Simulation summary

When trigonal Hf₂ZrSSe₅ (P3m1, #156) (+0.5% uniaxial deformation along [0001]) is calculated with r2SCAN+rVV10, the average transverse strain is -0.027 %.
We ran PBEsol on AlTi₄N₃ MAX phase (-3% uniaxial deformation along [0001]) and found that its average transverse strain is 0.669 %.
We ran PBE on monoclinic CoMnOS (Cm, #8) (+2% uniaxial deformation along [010]) and found that its average transverse strain is -0.491 %.
We ran PBEsol on K2NiF4-type dipotassium manganese tetrafluoride (+1.5% uniaxial deformation along [110]) and found that its average transverse strain is -0.506 %.
We ran LDA on Li8GeO6 (P63cm) (+1.5% uniaxial strain along [1-100]) and found that its average transverse strain is -0.358 %.
When trigonal MoW₃S₄Se₄ (P3m1, #156) (+1.2% uniaxial deformation along [1-100]) is calculated with PBE+D3(BJ), the average transverse strain is -0.201 %.
We ran PBE on trigonal AlGa₅P₄As₂ (P3m1, #156) (-1.6% uniaxial deformation along [11-20]) and found that its average transverse strain is 0.323 %.
We ran PBEsol on wurtzite GaAs (P63mc) (+1.2% uniaxial strain along [0001]) and found that its average transverse strain is -0.188 %.